Calculated properties

* amorphous InGaZnO4, In atom (bonded to 6 O; 2.81 Å from the defect) at an O vacancy holding two H (charge +2; as one H on metal and a hydroxyl; the missing O was bonded to 1 In, 1 Ga and 1 Zn; nearest metals Ga at 1.8 Å, In at 2.4 Å, Zn at 2.5 Å, Zn at 3.0 Å and Ga at 3.6 Å): r²SCAN (remark: not checked against measurements; a learned potential made the glass; without the cell's charged background, about 0.2 eV higher per unit of positive charge; with the core hole its sign may differ) initial-state In 1s core-level binding energy shift relative to the In average in the defect-free film -0.05 eV, initial-state ΔBE(In 1s) vs. the same atom without the defect 0.16 eV